First-principles data

r²SCAN predicts that ZrNi2P2 in I4/mmm (remark: without LO-TO splitting) has a highest zone-center phonon frequency of 445 cm⁻¹. r2SCAN+D3(BJ) predicts that Ca2AsPS6 in R3 ((0001) in-plane biaxial strain of -0.5%) (remark: without LO-TO splitting) has a highest zone-center phonon frequency of 575 cm⁻¹. LDA (VWN) predicts that ScLaO2Te in I4mm has a mean electron effective mass of 1.38 electron masses. HSE gives IrAuCu2 in R3m (on the lattice of NiAuCu2) a calculated band gap of 0.00 eV.